Computed values

Compound	System	Functional	Elastic stiffness coefficient C33, clamped-ion contribution [GPa]
polar orthorhombic (Pca21) HfO2 with Y on 6.25% of the cation sites and V on 6.25% of the cation sites	stress-free, one quasi-random Hf28Y2V2O64 cell, single domain, axis 1 the long one and 3 along the polarization as counted from fluorite	r2SCAN+rVV10	451